DFT (PBEsol) gives FeCo4Ga5 intermetallic in P4/mmm, #123 a formation energy of -0.30 eV/atom.
HSE06 hybrid DFT gives a (100) slab of FePdNi intermetallic in I4mm, #107 (film 5.2 angstroms in thickness) a workfunction of 4.34 eV.